Simulation summary

TaN (space group P-6m2), F in an interstitial position, 1 bar F2 atmosphere, in the absence of compound formation by r²SCAN+rVV10 on rescaled r²SCAN geometries (remark: not checked against measurements) -> log10 of the equilibrium concentration of dissolved F in atoms per host atom at 100 °C -16.9, log10 of the equilibrium concentration of dissolved F in atoms per host atom at 400 °C -11.7, log10 of the equilibrium concentration of dissolved F in atoms per host atom at 800 °C -9.2
polar orthorhombic (Pca2_1) ZrO2, Y on 6.25% of cation sites, compensating O vacancies on 1.56% of O sites, uncompensated O vacancies on 1.56% of O sites, cell relaxed to zero stress, single Zr30Y2O62 SQS, all units switched together via the tetragonal structure by PBEsol (remark: not checked against measurements) -> ferroelectric switching barrier 36.8 meV per formula unit, energy of the switched state relative to the initial state, with the dopant sites unchanged 19.9 meV per formula unit, spontaneous polarisation along c, taken as half the switched charge 49.1 μC cm⁻²
reaction CHCHCHCH(CH)O* + O* → CHCHCHCH(C)O* + OH* on the Mo(111) surface by rev-vdW-DF2 (remark: not checked against measurements) -> ΔE_rxn (species adsorbed separately) -0.04 eV
gaseous IrMeF3, name: trifluoro(methyl)iridium by binary-encounter-Bethe (BEB) theory on Hartree-Fock orbitals with an ωB97M-V threshold (remark: not checked against measurements; Hartree-Fock's electronic state may differ from DFT's; a ground state's spin is unsure) -> total electron impact ionisation cross-section at 12 eV 0.0369 Å², total electron impact ionisation cross-section at 15 eV 0.218 Å², total electron impact ionisation cross-section at 20 eV 1.41 Å², total electron impact ionisation cross-section at 30 eV 4.45 Å², total electron impact ionisation cross-section at 50 eV 7.67 Å², total electron impact ionisation cross-section at 70 eV 8.93 Å²